Calculated properties

Sc<sub>4</sub>SbAsSe<sub>2</sub> (P2/m) by r2SCAN → CIE L* 64, redness (a*) 0.00, CIELAB b* -1, CIELAB chroma 1
Ba2Au3As (Fmmm) by r2SCAN → CIE L* 72, redness (a*) 5, CIELAB b* 7, CIELAB chroma 9
Y2CuAl (Amm2) by r2SCAN → CIE L* 79, redness (a*) -1, CIELAB b* 20, CIELAB chroma 20
MoNi<sub>2</sub>Pt<sub>6</sub> (C2/m) by r2SCAN → CIE L* 88, redness (a*) 1, CIELAB b* 3, CIELAB chroma 3